| Crystal | Symmetry | System | experiment | Method | Remark | net spin moment [μB per atom] |
|---|---|---|---|---|---|---|
| Fe₂Co₃Ni₃ | P-4m2, no. 115 | - | - | GGA-PBE | - | 1.51 |
| CaTiAsCl | Pmm2, no. 25 | - | - | revPBE | - | 0.49 |
| K₄CrPtF₁₂ | R-3m, no. 166 | +1.5% biaxial strain in the (0001) plane, other dimensions held | - | r²SCAN | - | 0.11 |
| MnBi2Te4 | - | sheet, +1.6% biaxial strain in its plane | - | HSE | - | 0.71 |
| La₃CoTiO₈ | Cmcm, no. 63 | - | - | PBE+U | - | 0.31 |
| SrCaZrMnO₆ | Pmmm, no. 47 | - | - | GGA-PBEsol | - | 0.30 |
| TiVO₄ | I-4m2, no. 119 | -0.5% uniaxial strain along [001] | - | GGA-PBE | - | 0.17 |
| Bi₂RuFeO₆ | C2/m, no. 12 | at 4.5 GPa | - | r²SCAN | - | 0.60 |
| FeAu2Ni | P4/mmm | - | - | GGA-PBEsol | not the ground state | 0.92 |
| Mn₃Fe₃Sn₂ | P4mm, no. 99 | - | - | GGA-PBEsol | - | 1.63 |
| Ba₂FeTaO₆ (barium iron tantalate) | P4/mmm, no. 123 | - | - | WC | not the ground state | 0.43 |
| Ni₂Cu₃Al | Pm, no. 6 | +2.4% biaxial strain in the (001) plane | - | rSCAN | - | 0.15 |
| VCo2Sn | Fm-3m | - | saturation moment per atom 0.302 μB (L2_1 Heusler) | revPBE | - | 0.74 |
| AgCrSeTe | R3m | +3% biaxial strain in the (0001) plane | - | HSE | - | 0.75 |
| MnSe | P63/mmc | - | - | BLYP | - | 0.00 |
| BaVCrO₄ | Pmmn, no. 59 | - | - | PBE+U | - | 0.00 |
| TaVO₄ | Cmmm, no. 65 | on the lattice of TaNbO4 | - | GGA-PBE | - | 0.32 |
| orthorhombic chromium vanadate | - | -1.5% uniaxial strain along [001] | - | PW91 | - | 0.50 |
| Sr₂TiMnO₆ | P4/mmm, no. 123 | +1% uniaxial strain along [100] | - | LAK | not the ground state | 0.30 |
| Sr4Ti2MnO10 | I4/mmm | - | - | PBE+U | - | 0.20 |
| FeCo₂ | I4/mmm, no. 139 | - | - | GGA-PBE | - | 1.92 |
| Co₂Cu | I4/mcm, no. 140 | - | - | GGA-PBE | - | 1.11 |
| Cs₄MnCu₃F₁₂ | Im-3m, no. 229 | - | - | r²SCAN | - | 0.34 |
| SrCaCo₂O₅ | Pmmm, no. 47 | -2.4% biaxial strain in the (001) plane | - | LDA+U | - | 0.60 |
| MnVO₃ | R-3, no. 148 | at 1.5 GPa | - | HSEsol | - | 0.80 |
| Fe₄VC₂P | I4/mcm, no. 140 | - | - | GGA-PBE | - | 0.49 |
| Fe₂RuNi | P4/mmm, no. 123 | on the lattice of Fe2CoNi | - | GGA-PBE | doubtful | 1.48 |
| Y₂Fe₂AlSb | Amm2, no. 38 | - | - | GGA-PBE | - | 0.41 |
| fcc cobalt | - | spins alternating (001) planes | Co (fcc, Fm-3m): saturation moment per atom 1.7 μB (approximate value) | DFT-LDA | - | 0.00 |
| orthorhombic perovskite lanthanum chromite | - | on the lattice of YCrO3 | - | PBE0 | - | 0.60 |
| Bi2RuVO6 | P4/mmm | - | - | r²SCAN | doubtful | 0.07 |
| VSnS₄ | P3m1, no. 156 | spins alternating (0001) planes | - | PBE+D3(BJ) | - | 0.00 |